Simulation summary

Compound  Space group  System  Method  Average nearest-neighbor outward relaxation at the defect site [Å]  Largest displacement magnitude among host-lattice atoms [Å]
Ga<sub>2</sub>CuRh<sub>4</sub>Fe  P4/mmm  neutral iron-site vacancy (V<sub>Fe</sub>), 32-atom cell  r2SCAN  0.016  0.050